Simulation summary

the gas-phase dissociative electron attachment e⁻ + SiMe2(OiPr) → SiMe2 + OiPr⁻ / r2SCAN-D4//ωB97X-D3(BJ) (remark: not checked against measurements) / thermodynamic threshold energy at 0 K 2.26 eV
fragmentation of an isolated TeO(OH) molecule into TeO⁻ and OH upon electron attachment / r2SCAN-D4//ωB97X-D3(BJ) (remark: not checked against measurements) / thermodynamic threshold energy at 0 K 1.06 eV
ionizing electron–Co(CO)2(NO)(PH3) collision in the gas phase that yields the Co(CO)2(NO) cation, a neutral PH3 fragment and 2 free electrons / ωB97M-V//ωB97X-D3(BJ) (remark: not checked against measurements; far from the other functionals; spin-contaminated) / thermodynamic threshold energy at 0 K 8.33 eV
the gas-phase ion-pair formation e⁻ + MoO2Cl2 → MoO2Cl⁺ + Cl⁻ + e⁻ / ωB97M-V//ωB97X-D3(BJ) (remark: not checked against measurements) / thermodynamic threshold energy at 0 K 9.95 eV
the gas-phase dissociative ionization e⁻ + Mo(NtBu)(NH2)2 → Mo(NtBu)(NH2)⁺ + NH2 + 2 e⁻ / B2GP-PLYP-D3(BJ)//ωB97X-D3(BJ) (remark: not checked against measurements; a ground state's spin is unsure; spin-contaminated) / thermodynamic threshold energy at 0 K 10.21 eV
gas-phase dissociative ionization e⁻ + SiH(NsBu2) → Si(NsBu2)⁺ + H + 2 e⁻ / r2SCAN-D4//ωB97X-D3(BJ) (remark: not checked against measurements) / thermodynamic threshold energy at 0 K 8.97 eV
the gas-phase dissociative ionization e⁻ + SbCl2Br → SbClBr + Cl⁺ + 2 e⁻ / ωB97M-V//ωB97X-D3(BJ) (remark: not checked against measurements) / thermodynamic threshold energy at 0 K 16.29 eV
H-loss channel forming InH(NiPr2)⁻ in DEA to gaseous InH2(NiPr2) / B2GP-PLYP-D3(BJ)//ωB97X-D3(BJ) (remark: not checked against measurements) / thermodynamic threshold energy at 0 K 1.29 eV
gas-phase dissociative ionization e⁻ + GaMe(NEt2) → Ga(NEt2) + CH3⁺ + 2 e⁻ / r2SCAN-D4//ωB97X-D3(BJ) (remark: not checked against measurements) / thermodynamic threshold energy at 0 K 11.22 eV
the gas-phase dissociative electron attachment e⁻ + RuMeF → RuF + CH3⁻ / ωB97M-V//ωB97X-D3(BJ) (remark: not checked against measurements) / thermodynamic threshold energy at 0 K 2.28 eV
gas-phase dissociative ionization e⁻ + Mo(vinyl)F5 → MoF5 + C2H3⁺ + 2 e⁻ / PBE0-D3(BJ)//ωB97X-D3(BJ) (remark: not checked against measurements) / thermodynamic threshold energy at 0 K 10.05 eV
the gas-phase dissociative electron attachment e⁻ + GeMe2Cl → GeMeCl⁻ + CH3 / PBE0-D3(BJ)//ωB97X-D3(BJ) (remark: not checked against measurements) / thermodynamic threshold energy at 0 K 0.72 eV
gas-phase ion-pair formation e⁻ + W(tBu)Cl5 → W(tBu)Cl4⁺ + Cl⁻ + e⁻ / PBE0-D3(BJ)//ωB97X-D3(BJ) (remark: not checked against measurements; a ground state's spin is unsure) / thermodynamic threshold energy at 0 K 6.23 eV
gas-phase electron-impact dissociative ionization TiCl(NH2)3 + e⁻ → NH2⁺ + TiCl(NH2)2 + 2e⁻ / ωB97M-V//ωB97X-D3(BJ) (remark: not checked against measurements) / thermodynamic threshold energy at 0 K 14.53 eV
gas-phase dissociative ionization e⁻ + Co(allyl)(CO) → Co(CO)⁺ + allyl + 2 e⁻ / ωB97M-V//ωB97X-D3(BJ) (remark: not checked against measurements; unsure, as CCSD(T) disagrees) / thermodynamic threshold energy at 0 K 9.26 eV
the gas-phase dissociative ionization e⁻ + GaH2(NMe2) → GaH(NMe2)⁺ + H + 2 e⁻ / ωB97M-V//ωB97X-D3(BJ) (remark: not checked against measurements) / thermodynamic threshold energy at 0 K 10.02 eV
dissociative (e,2e) reaction of gas-phase BrF leading to F⁺ and atomic Br / r2SCAN-D4//ωB97X-D3(BJ) (remark: not checked against measurements) / thermodynamic threshold energy at 0 K 20.06 eV
H-atom loss on electron ionization of gaseous ReH2 (products: ReH⁺ + H + 2 e⁻) / PBE0-D3(BJ)//ωB97X-D3(BJ) (remark: not checked against measurements; a ground state's spin is unsure) / thermodynamic threshold energy at 0 K 9.97 eV
dissociative attachment of a free electron to an isolated AsF molecule producing As and F⁻ / r2SCAN-D4//ωB97X-D3(BJ) (remark: not checked against measurements) / thermodynamic threshold energy at 0 K 1.00 eV
gas-phase DEA reaction SiF(NH2)2 + e⁻ → Si(NH2)2 + F⁻ / ωB97M-V//ωB97X-D3(BJ) (remark: not checked against measurements) / thermodynamic threshold energy at 0 K 1.06 eV
gas-phase dissociative electron attachment e⁻ + Ta(O)Me2 → Ta(O)Me + CH3⁻ / CCSD(T)//ωB97X-D3(BJ) (remark: not checked against measurements) / thermodynamic threshold energy at 0 K 3.23 eV
the gas-phase ion-pair formation e⁻ + CoMe(CO)4 → Co(CO)4⁺ + CH3⁻ + e⁻ / B2GP-PLYP-D3(BJ)//ωB97X-D3(BJ) (remark: not checked against measurements; the double hybrid and the other functionals disagree; a ground state's spin is unsure) / thermodynamic threshold energy at 0 K 10.57 eV
gas-phase dissociative ionization e⁻ + SnH3Ph → SnH2Ph⁺ + H + 2 e⁻ / PBE0-D3(BJ)//ωB97X-D3(BJ) (remark: not checked against measurements) / thermodynamic threshold energy at 0 K 9.78 eV
the gas-phase dissociative electron attachment e⁻ + MoF2(OH) → MoF2 + OH⁻ / B2GP-PLYP-D3(BJ)//ωB97X-D3(BJ) (remark: not checked against measurements) / thermodynamic threshold energy at 0 K 2.72 eV
gas-phase electron-impact dissociative ionization VO(NH2)2 + e⁻ → NH2⁺ + VO(NH2) + 2e⁻ / PBE0-D3(BJ)//ωB97X-D3(BJ) (remark: not checked against measurements) / thermodynamic threshold energy at 0 K 15.08 eV
gas-phase dissociative electron attachment e⁻ + Pd(hfac) → Pd⁻ + hfac, hfac: hexafluoroacetylacetonato / B2GP-PLYP-D3(BJ)//ωB97X-D3(BJ) (remark: not checked against measurements) / thermodynamic threshold energy at 0 K 2.65 eV
I-loss channel forming AlBr2⁻ in DEA to gaseous AlBr2I / B2GP-PLYP-D3(BJ)//ωB97X-D3(BJ) (remark: not checked against measurements) / thermodynamic threshold energy at 0 K 0.98 eV
gas-phase electron-impact dissociative ionization NbO2(OH) + e⁻ → OH⁺ + NbO2 + 2e⁻ / PBE0-D3(BJ)//ωB97X-D3(BJ) (remark: not checked against measurements) / thermodynamic threshold energy at 0 K 17.77 eV
the gas-phase dissociative electron attachment e⁻ + BCl(NH2)2 → BCl(NH2)⁻ + NH2 / ωB97M-V//ωB97X-D3(BJ) (remark: not checked against measurements) / thermodynamic threshold energy at 0 K 4.83 eV
gas-phase dissociative electron attachment e⁻ + SiH(NsBu2) → Si(NsBu2)⁻ + H / PBE0-D3(BJ)//ωB97X-D3(BJ) (remark: not checked against measurements; a ground state's spin is unsure) / thermodynamic threshold energy at 0 K 2.78 eV
gas-phase dissociative ionization e⁻ + InCl2(OEt) → InCl(OEt)⁺ + Cl + 2 e⁻ / r2SCAN-D4//ωB97X-D3(BJ) (remark: not checked against measurements) / thermodynamic threshold energy at 0 K 11.24 eV
the gas-phase dissociative ionization e⁻ + TiCpMe → TiMe⁺ + Cp + 2 e⁻ / CCSD(T)//ωB97X-D3(BJ) (remark: not checked against measurements) / thermodynamic threshold energy at 0 K 11.04 eV